Calculated properties

Formula	Symmetry	Case	Method	Result
SrCaPdGa(110) slab	Amm2, no. 38	10.7 Å thin film	DFT (r2SCAN)	average nearest-neighbour interatomic distance 2.780 Å; slab thickness between the outermost nuclei 9.472 Å; minimum distance between any two atoms 2.474 Å
RhPt$_8$Pd$_2$(001) slab	C2/m, no. 12	17.8 Å thin film	DFT (r2SCAN)	average nearest-neighbour interatomic distance 2.710 Å; slab thickness between the outermost nuclei 16.92 Å; minimum distance between any two atoms 2.603 Å
RhPdZnGa(110) slab	P4mm, no. 99	6.4 Å thin film	DFT (r2SCAN)	average nearest-neighbour interatomic distance 2.545 Å; slab thickness between the outermost nuclei 4.539 Å; minimum distance between any two atoms 2.456 Å
CuAl$_2$Se$_3$I(010) slab	Cm, no. 8	9.7 Å thin film	DFT (r2SCAN)	average nearest-neighbour interatomic distance 2.357 Å; slab thickness between the outermost nuclei 9.119 Å; minimum distance between any two atoms 2.245 Å
BaMg$_3$(110) slab	Fm$\bar{3}$m, no. 225	11.0 Å thin film	DFT (r2SCAN)	average nearest-neighbour interatomic distance 3.229 Å; slab thickness between the outermost nuclei 11.08 Å; minimum distance between any two atoms 3.068 Å
CuSnSbSe$_3$(010) slab	P2$_1$/m, no. 11	6.0 Å thin film	DFT (PBEsol)	average nearest-neighbour interatomic distance 2.488 Å; slab thickness between the outermost nuclei 4.412 Å; minimum distance between any two atoms 2.330 Å
Cs$_2$KI$_3$	-	film, in (11$\bar{2}$0) orientation,, t$_{film}$ ≈ 10 Å, surface ∥ parent {110}_cubic, outermost Cs → Na	DFT (PBEsol)	average nearest-neighbour interatomic distance 3.277 Å; separation of the outermost nuclei along the surface normal 7.781 Å; nearest-neighbor distance between a substituted site and the rest of the film 3.106 Å
Ca$_2$ScBiO$_6$(010) slab	P2$_1$/c, no. 14	11.5 Å thin film	hybrid DFT (HSE06)	average nearest-neighbour interatomic distance 2.088 Å; slab thickness between the outermost nuclei 10.67 Å; minimum distance between any two atoms 1.892 Å
ZrCoGe(010) slab	Pnma, no. 62	3.9 Å thin film	DFT (r2SCAN)	average nearest-neighbour interatomic distance 2.370 Å; slab thickness between the outermost nuclei 2.622 Å; minimum distance between any two atoms 2.360 Å
Hf$_2$Ta$_3$VC$_6$(100) slab	C2/m, no. 12	14.1 Å thin film	DFT (r2SCAN)	average nearest-neighbour interatomic distance 2.154 Å; slab thickness between the outermost nuclei 12.57 Å; minimum distance between any two atoms 2.006 Å
Hf2CN4	P-3m1	(10-11) surface, 5.7 Å film	hybrid DFT (HSE06)	average nearest-neighbour interatomic distance 1.701 Å; slab thickness between the outermost nuclei 4.443 Å; minimum distance between any two atoms 1.222 Å
Mg$_3$YZn$_3$(0001) slab	P6$_3$/m, no. 176	6.8 Å thin film	DFT (r2SCAN)	average nearest-neighbour interatomic distance 2.775 Å; slab thickness between the outermost nuclei 4.775 Å; minimum distance between any two atoms 2.661 Å
NaCuC$_2$(110) slab	P4/mmm, no. 123	10.5 Å thin film	hybrid DFT (HSE06)	average nearest-neighbour interatomic distance 1.761 Å; slab thickness between the outermost nuclei 8.177 Å; minimum distance between any two atoms 1.239 Å
Ag$_3$Ga$_2$(10$\bar{1}$1) slab	R$\bar{3}$, no. 148	12.0 Å thin film	DFT (r2SCAN)	average nearest-neighbour interatomic distance 2.665 Å; slab thickness between the outermost nuclei 10.47 Å; minimum distance between any two atoms 2.593 Å
LiLa$_2$TaO$_6$(11$\bar{2}$0) slab	R$\bar{3}$, no. 148	5.7 Å thin film	DFT (PBEsol)	average nearest-neighbour interatomic distance 2.003 Å; slab thickness between the outermost nuclei 4.949 Å; minimum distance between any two atoms 1.845 Å
TiWO$_3$(100) slab	C2/m, no. 12	15.6 Å thin film	DFT (r2SCAN)	average nearest-neighbour interatomic distance 1.979 Å; slab thickness between the outermost nuclei 15.47 Å; minimum distance between any two atoms 1.788 Å
FrK$_2$As(110) slab	Fm$\bar{3}$m, no. 225	8.8 Å thin film	DFT (r2SCAN)	average nearest-neighbour interatomic distance 3.468 Å; slab thickness between the outermost nuclei 6.588 Å; minimum distance between any two atoms 3.373 Å
Ba$_2$Ag$_2$S$_2$Se(001) slab	C2/m, no. 12	5.9 Å thin film	hybrid DFT (HSE06)	average nearest-neighbour interatomic distance 2.716 Å; slab thickness between the outermost nuclei 3.504 Å; minimum distance between any two atoms 2.530 Å
RuIrCuAl(110) slab	P4mm, no. 99	8.1 Å thin film	DFT (r2SCAN)	average nearest-neighbour interatomic distance 2.475 Å; slab thickness between the outermost nuclei 6.463 Å; minimum distance between any two atoms 2.413 Å
Hf$_4$Zr$_2$CN$_5$(010) slab	C2/m, no. 12	4.8 Å thin film	DFT (r2SCAN)	average nearest-neighbour interatomic distance 2.219 Å; slab thickness between the outermost nuclei 3.098 Å; minimum distance between any two atoms 2.194 Å
HfCoGe	Pnma	(001) surface, 14.2 Å film	DFT (r2SCAN)	average nearest-neighbour interatomic distance 2.477 Å; slab thickness between the outermost nuclei 12.95 Å; minimum distance between any two atoms 2.318 Å
Pb$_2$Cd$_2$S$_3$Te(010) slab	Cm, no. 8	8.2 Å thin film	DFT (r2SCAN)	average nearest-neighbour interatomic distance 2.579 Å; slab thickness between the outermost nuclei 7.760 Å; minimum distance between any two atoms 2.424 Å
GdPd$_2$In(110) slab	Fm$\bar{3}$m, no. 225	4.8 Å thin film	DFT (PBEsol)	average nearest-neighbour interatomic distance 2.732 Å; slab thickness between the outermost nuclei 2.715 Å; minimum distance between any two atoms 2.714 Å
ZrVSe$_4$	P2/m, no. 10	freestanding sheet, 2 layers thick	rVV10	average nearest-neighbour interatomic distance 2.593 Å; separation of the outermost nuclei along the surface normal 9.396 Å; average interlayer spacing 6.130 Å